DFT results

Formula, Case, Theory, Average distance between the defect Be atom and 3 neighboring N atoms [angstrom], Average distance between the defect Al atom and 4 neighboring N atoms [angstrom]
wurtzite gallium(III) nitride, "Be at the Ga position neighboring Al at the Ga position, charge 0, Cs symmetry", HSE06 at r2SCAN's lattice, 1.714, 1.888